First-principles data

We ran rMS-RPBEl on La4InTe3 (lanthanum indium telluride) in #139 and found that its average DOS within approximately ±0.2 eV of the Fermi level is 0.412 states/eV per atom.
We ran DFT-r2SCAN on BaAg intermetallic in #62 and found that its average DOS within approximately ±0.2 eV of the Fermi level is 0.680 states/eV per atom.
We ran DFT-HSE06 on the (100) surface plane of Zr2Rh2Au intermetallic in #127 (film thickness 3.7 Å) and found that its average DOS within approximately ±0.2 eV of the Fermi level is 0.877 states/eV per atom.
When YNi2Ge (yttrium nickel germanide) in #194 is calculated with DFT-r2SCAN, the average DOS within approximately ±0.2 eV of the Fermi level is 0.600 states/eV per atom.
When the (100) surface of Sc3Se2S in Immm (7.5 Å film) is calculated with DFT-PBEsol, the average DOS within approximately ±0.2 eV of the Fermi level is 0.631 states/eV per atom.
When ZrW2MoN2 in P4mm is calculated with optPBE-vdW, the average DOS within approximately ±0.2 eV of the Fermi level is 0.674 states/eV per atom.
When a (100) slab of ZrVSb (zirconium vanadium antimonide) (film thickness ~8 Å, plane indexed on the ordered lattice, P replacing the outermost Sb atoms) is calculated with DFT-PBEsol (remark: doubtful), the average DOS within approximately ±0.2 eV of the Fermi level is 0.863 states/eV per atom, the near-EF spin polarization is 9.50 % and the max. atomic spin moment ms is 1.613 μ_B.
We ran DFT-r2SCAN on YAu4Sn in P4/mmm and found that its average DOS within approximately ±0.2 eV of the Fermi level is 0.343 states/eV per atom.